Calculated properties

We ran r2SCAN ΔSCF on r2SCAN+rVV10 geometries on a Cl atom (bonded to B, and to Ru of the surface) of intact adsorbed BCl3 on Ru(0001) surface with a 1/4 ML p(2×2) oxygen adlayer in hcp hollow sites (at a coverage of 0.99/nm²) (remark: not checked against measurements; at best metastable, as a reacted form is lower) and found that its core-level Cl 2p3/2 binding-energy shift (relative to Cl bonded to B in gaseous BCl3, after adding the adsorbate-free surface's work function) is -2.72 eV, its initial-state part of the Cl 2p3/2 shift (relative to Cl bonded to B in gaseous BCl3, after adding the adsorbate-free surface's work function) is 0.32 eV and its final-state (screening) part of the Cl 2p3/2 shift (relative to Cl bonded to B in gaseous BCl3, after adding the adsorbate-free surface's work function) is -3.04 eV.
We ran ωB97M-V//ωB97X-D3(BJ) on the gas-phase dissociation AsH2(NEtMe)⁺ → AsH2⁺ + NEtMe (remark: not checked against measurements; the ion is at best metastable) and found that its dissociation energy at 0 K is 3.86 eV.
We ran r²SCAN on a Zn vacancy decorated with 2 H near the a-Al₂O₃/a-InGaZn₄O₇ heterointerface (d_int = 2.4 Å (in a-InGaZn₄O₇, from interface #1)) (remark: one site in one model; includes a wider rearrangement of the stack; not checked against measurements) and found that its binding energy (positive if bound) relative to 2 separate atoms of interstitial H 6.9 Å into the amorphous InGaZn4O7 (Fermi level at the VBM of amorphous InGaZn4O7) is 0.99 eV, its binding energy (positive if bound) relative to 2 separate atoms of interstitial H 6.9 Å into the amorphous InGaZn4O7 (Fermi level at mid-gap of amorphous InGaZn4O7) is 0.99 eV and its binding energy (positive if bound) relative to 2 separate atoms of interstitial H 6.9 Å into the amorphous InGaZn4O7 (Fermi level at the CBM of amorphous InGaZn4O7) is 0.99 eV.
We ran rev-vdW-DF2//PBE0-D3(BJ) on the gas-phase reaction CH3CH(CH3)CHC(CH3)CH3 → CH3CHCHC(CH3)CH3 + CH3 and found that its reaction enthalpy at 298 K is 287.3 kJ/mol.
When cubic Rh [Fm3̄m] (constant hydrostatic P = −2 GPa, tension ∥ [111], other σ_ij relaxed, σ and ε referenced to the state under P alone) is calculated with r²SCAN (remark: not checked against measurements; run without spin, though a magnetic state lies lower at the highest stress; approximate; only a few wavevectors were tested), the true stress at the first instability (by a soft phonon) is 28.7 GPa and the engineering tensile strain at the first instability is 8.9 %.
We ran B3LYP-D4/C-PCM with no outer waters on [ScF₅(H₂O)]²⁻(aq) (oct., spin mult. 1) and found that its O-H bond length of the most positive H is 0.970 Å, its zero-point energy is 83.4 kJ/mol and its coordination number of Sc is 6.
We ran r²SCAN on Cd substituting for Hf (Cd_Hf) in monoclinic HfO₂ [P2₁/c] (μ_tot(q = 0) = 0 μB, μ_tot(q = -1) = 1 μB) (remark: one charge is never the lowest (negative U); such energies were too low in their lab check) and found that its vertical emission energy if radiative (electron capture at charge 0) is 0.15 eV.
When the band of the bend of OH bonded to two Al and Mo (the 2nd highest in wavenumber of 4 such; one mode per cell) at the reacting site after the step O-H* + MoOCl4 → O-MoOCl3* + HCl on OH-terminated α-Al₂O₃(0001) with 15.3 bridging OH nm⁻² (simulation cell of 1.4 nm²) is calculated with r2SCAN+rVV10 (remark: such values missed their lab check in r2SCAN+rVV10; the product may have lower forms), the harmonic wavenumber is 1055 cm-1 and the harmonic wavenumber with D in place of H is 790 cm-1.
We ran transition-state theory on ωB97M-V//r2SCAN+rVV10 on bis(ethylcyclopentadienyl)ruthenium adsorbed on a full inhibitor layer of acetic acid (bound by AcOH + OH* → C2H3O2* + H2O; 3.4 per nm²), less one molecule per cell, on amorphous SiO2 with 4.1 OH per nm² (1.45 nm² cell, gas at 10 Pa) (remark: not checked against measurements; one patch of a glass that a learned potential made; the slab has a lower form; with estimated vibrations) and found that its log10 of the equilibrium fractional coverage by the intact molecule, ignoring reactions (250 °C) is -7.0.
When a Zn atom (bonded to 4 O; 3.39 Å from the defect) at an O vacancy holding one H (charge -1; as H on metal; the missing O was bonded to 3 Ga; nearest metals Ga at 1.8 Å, Ga at 1.9 Å, Ga at 2.3 Å, Zn at 3.1 Å and Zn at 3.2 Å) in amorphous Ga-Zn oxide (Ga:Zn = 1:1) is calculated with LAK on r2SCAN geometries (remark: such values missed their lab check; a learned potential made the glass; metals trap two of the electrons, and in HSE06 such forms are almost never as stable as charge +1), the quadrupole coupling C_Q of ⁶⁷Zn is 10.4 MHz.
When substitutional N on the O site in amorphous In-Zn-O (In:Zn = 1:3) (site: O, original first shell: 3 Zn at 1.95/2.00/2.03 Å + 1 In at 2.05 Å) is calculated with DD-PBE0 (remark: a learned potential made the glass; not checked against measurements, and a related check on crystals missed; one site in one model), the transition level below conduction band (+1/-1) is 1.05 eV and the transition level above valence band (+1/-1) is 1.63 eV.
When the gas-phase ion-pair formation e⁻ + BCl2(NHMe) → BCl2⁻ + NHMe⁺ (rearranged) + e⁻ is calculated with PBE0-D3(BJ)//ωB97X-D3(BJ) (remark: not checked against measurements), the thermochemical threshold energy at 0 K is 10.38 eV.
We ran r2SCAN+rVV10 with PBEsol's Born charges and ε∞ on rutile TiO2 with 1 Mg for Ti and 1 O vacancy in 8 formula units (lowest arrangement found, (110) film clamped to the lattice of SnO2, space group P1, the ideal rutile cell's axes a ≤ b, single domain at 0 K and fixed strain) (remark: this method missed its lab check; for one orientation of the dopants; the cell is polar, so this may be a frozen ferroelectric's response; undoped rutile TiO2 comes out much too soft) and found that its lowest principal static permittivity is 28.9, its middle principal static permittivity is 33.0 and its highest principal static permittivity is 46.0.
We ran rev-vdW-DF2 on atomic I adsorbed on Si-terminated C54-TiSi2(111) precovered with 8.8 Si per nm² (1.36 nm² cell) (remark: this method missed its lab check on clean surfaces) and found that its adsorption energy (negative if bound) is -2.25 eV and its change in adsorption energy from the clean surface (positive if weaker) is 0.21 eV.
When the reaction SiH3Cl → SiH3* + Cl* on clean Ge(100)-p(2×2) with buckled dimers (supercell area of 1.28 nm²) is calculated with r2SCAN+rVV10, the Si-Ge distance at the transition state (a bond that the reaction forms) is 2.80 Å, the Cl-Ge distance at the transition state (a bond that the reaction forms) is 2.58 Å, the Si-Cl distance at the transition state (a bond that the reaction breaks) is 2.23 Å, the lower bound on the transition state's imaginary frequency is 100 cm-1 and the zero-point correction to the transition-state energy (relative to the separated reactants) is 0.02 eV.
When the gas-phase dissociative electron attachment e⁻ + guan → CH3CHNC(N(CH3)2)NCH(CH3)2⁻ + CH3 (parent molecule: the neutral radical of the N,N'-diisopropyl-2-dimethylamidoguanidinato ligand) is calculated with ωB97M-V//ωB97X-D3(BJ) (remark: not checked against measurements), the thermochemical threshold energy at 0 K is 1.02 eV.